Computed values

* MoMnMg2O6 (space group P1, No. 1): r2SCAN+U magnetic moment 0.5 μB per atom
* Fr2FeSe2 (space group Ibam): r2SCAN+rVV10 magnetic moment 0.8 μB per atom